Compound; Theory; Remark; Result
ScNi₂(111)/copper(II) sulfide (0001); r2SCAN+rVV10; -; "interface separation energy 3.94 J/m2; shortest interatomic distance across the interface 2.14 angstrom; Φ(ScNi₂) − Φ(CuS) 0.03 eV"
Pnma ZrPtGe(001) on P63/mmc WSe2(0001); r2SCAN+rVV10; this method failed a lab check: work of separation; interface separation energy 0.74 J/m2
yttrium tantalate (010)/RbSmO₂(101̄4); r2SCAN+rVV10; -; "interface separation energy 1.04 J/m2; shortest interatomic distance across the interface 2.23 angstrom; interface dipole Δ 2.53 eV"
TiRe(100)/magnesium(101̄0); r2SCAN+rVV10; -; "interface separation energy 3.56 J/m2; shortest interatomic distance across the interface 2.77 angstrom; Φ(TiRe) − Φ(Mg) 0.82 eV"
YPt₂(110)/Rb₂CaH₄(001); r2SCAN+rVV10; this method failed a lab check: work of separation; interface separation energy 1.31 J/m2
ceria(111)/cesium azide (100); r2SCAN+rVV10; -; "interface separation energy 0.41 J/m2; shortest interatomic distance across the interface 2.73 angstrom; interface dipole Δ 0.90 eV"
lithium triborate (100)/lanthanum hafnate (110); r2SCAN+rVV10; -; "interface separation energy 0.88 J/m2; shortest interatomic distance across the interface 1.41 angstrom; interface dipole Δ 0.72 eV"
silicon(100)/strontium bismuth tantalate (100); r2SCAN+rVV10; -; "interface separation energy 2.93 J/m2; shortest interatomic distance across the interface 1.63 angstrom; interface dipole Δ -1.42 eV"
palladium diselenide (001)/HfGeTe₄(010); r2SCAN+rVV10; -; "interface separation energy 0.25 J/m2; shortest interatomic distance across the interface 3.26 angstrom; interface dipole Δ -0.02 eV"
indium antimonide (111)A/rhombohedral molybdenum disulfide (0001); r2SCAN+rVV10; -; "interface separation energy 0.33 J/m2; shortest interatomic distance across the interface 3.23 angstrom"
copper(111) on lithium tantalate (101̄0); r2SCAN+rVV10; this method failed a lab check: a work of adhesion's change between two substrates; "work of interfacial separation per unit area 1.01 J/m2; min(W_sep, 2γ_metal) 1.01 J/m2; Young contact angle θY 117 °"
titanium(0001)/barium aluminate (0001); r2SCAN+rVV10; this method failed a lab check: work of separation; interface separation energy 2.50 J/m2